DFT results

Calculations on the (100) face of ZnAgMg2Ba (I4mm) (film thickness 4.6 Å) with r2SCAN (remark: doubtful) yield a density of states N(E) averaged over approximately EF ± 0.2 eV of 0.575 states/eV per atom.